First-principles data

According to HISS, Ca4SbBr5 (space group C2/m, No. 12) has an effective mass of electrons of 0.46 m_0.
According to DFT-PBEsol, CrCo3Te4 (space group P-43m, No. 215) has a volume per atom of 21.1 A^3/atom.
According to DFT (LDA), CaMg2AsSb (space group P3m1) (remark: doubtful: it includes the strain energy of another functional's geometry) has a ΔHf of -0.85 eV/atom.
At the r2SCAN+rVV10 level, Ga3B5N6Sb2 (space group Pm, No. 6) shows a ΔHf of -0.09 eV/atom.